Calculated properties

DFT (r2SCAN) gives Nb2W2CN2 (space group Imm2) a ρ of 12.16 g/cm3, a ⟨dNN⟩ of 2.149 Å, a lattice constant a of 4.305 Å, a unit-cell parameter b of 4.345 Å, a unit-cell edge length c of 8.668 Å and a mean radius of the first coordination shell around the tungsten site of 2.184 Å.
DFT (r2SCAN) gives CaSc2HfO6 (space group P4/mmm, tetragonal) a ρ of 5.422 g/cm3, a ⟨dNN⟩ of 2.123 Å, a lattice constant a of 3.903 Å, a unit-cell edge length c of 8.130 Å and a Ca-site bond length averaged over the 4 nearest neighbours of 2.760 Å.
DFT (r2SCAN) predicts that TiMoCu4Ag2 (space group P-4m2, tetragonal) has a ρ of 8.693 g/cm3, a ⟨dNN⟩ of 2.656 Å, a lattice constant a of 3.756 Å, a unit-cell edge length c of 8.312 Å and a Cu-site bond length averaged over the 12 nearest neighbours of 2.753 Å.
DFT (r2SCAN) predicts that IrTl2BiO8 (space group Cmmm, orthorhombic) has a ρ of 9.489 g/cm3, a ⟨dNN⟩ of 2.029 Å, a lattice constant a of 6.916 Å, a unit-cell parameter b of 7.157 Å, a unit-cell edge length c of 6.632 Å and a Tl-site bond length averaged over the 6 nearest neighbours of 2.239 Å.
DFT (r2SCAN) predicts that Ge3Si4C3 (space group Cm, monoclinic) (at 12 GPa) has a ρ of 4.685 g/cm3, a ⟨dNN⟩ of 1.970 Å and a relative volume change of -9.118 %.
DFT (PBEsol) gives V3Zn (space group Pm-3m) (spins alternating (111) planes) a ρ of 6.919 g/cm3 and a ⟨dNN⟩ of 2.646 Å.
r²SCAN+D3(BJ) gives ordered Ga0.875Al0.125Te (space group P3m1, trigonal) a ρ of 5.222 g/cm3, a ⟨dNN⟩ of 2.551 Å, a lattice constant a of 4.071 Å, a unit-cell edge length c of 34.03 Å and a Te-site bond length averaged over the 3 nearest neighbours of 2.665 Å.
DFT (r2SCAN) gives Y3Pd2Ga7 (space group R-3m, rhombohedral) a ρ of 7.307 g/cm3, a ⟨dNN⟩ of 2.727 Å, a lattice constant a of 5.431 Å, a unit-cell edge length c of 25.83 Å and a mean radius of the first coordination shell around the gallium site of 2.697 Å.
DFT (r2SCAN) predicts that Ti6Bi2O (space group C2/m, monoclinic) has a ρ of 7.671 g/cm3, a ⟨dNN⟩ of 2.435 Å, a lattice constant a of 11.09 Å, a unit-cell parameter b of 3.467 Å, a unit-cell edge length c of 8.118 Å and a β angle of the conventional unit cell of 90.48 degrees.
hybrid DFT (HSE06) gives SrCa2Te3 (space group C2/c, monoclinic) a ρ of 4.457 g/cm3, a ⟨dNN⟩ of 3.204 Å, a lattice constant a of 7.948 Å, a unit-cell parameter b of 13.78 Å, a unit-cell edge length c of 7.945 Å and a β angle of the conventional unit cell of 109.4 degrees.
DFT (r2SCAN) predicts that SnPTe3 (space group P2_1/m, monoclinic) has a ρ of 5.679 g/cm3, a ⟨dNN⟩ of 2.766 Å, a lattice constant a of 7.628 Å, a unit-cell parameter b of 4.028 Å, a unit-cell edge length c of 10.48 Å and a β angle of the conventional unit cell of 104.7 degrees. As measured, SnPTe3 (phase not stated) has a density of 6.18 g/cm³.
DFT (r2SCAN) gives SrBa3Ti4O12 (space group Amm2, orthorhombic) a ρ of 5.773 g/cm3, a ⟨dNN⟩ of 2.092 Å, a lattice constant a of 7.928 Å, a unit-cell parameter b of 7.932 Å, a unit-cell edge length c of 8.078 Å and a mean radius of the first coordination shell around the barium site of 2.795 Å.
DFT (r2SCAN) gives Pb3Cd2Se2Te3 (space group R3m) a ρ of 7.709 g/cm3, a ⟨dNN⟩ of 3.040 Å, a lattice constant a of 4.395 Å, a unit-cell edge length c of 53.58 Å and a Cd-site bond length averaged over the 6 nearest neighbours of 3.018 Å.
DFT (r2SCAN) gives Cu2HgSnS4 (space group Ama2, orthorhombic) a ρ of 5.550 g/cm3, a ⟨dNN⟩ of 2.333 Å, a lattice constant a of 7.836 Å, a unit-cell parameter b of 7.858 Å and a unit-cell edge length c of 11.17 Å. In the lab, Cu2HgSnS4 (tetragonal, I-42m) shows a density of 5.66 g/cm³ (calculated from X-ray cell).
DFT (r2SCAN) gives Au2SnBi (space group P-6m2, hexagonal) (P-6m2 order with 50% unlike pairs) a ρ of 12.25 g/cm3, a ⟨dNN⟩ of 2.863 Å, a lattice constant a of 4.478 Å and a unit-cell edge length c of 22.54 Å.
hybrid DFT (HSE06) gives CsCdBiBr6 (space group P-31c, trigonal) a ρ of 4.061 g/cm3, a ⟨dNN⟩ of 2.907 Å, a lattice constant a of 7.370 Å, a unit-cell edge length c of 16.23 Å and a Cd-site bond length averaged over the 6 nearest neighbours of 2.802 Å.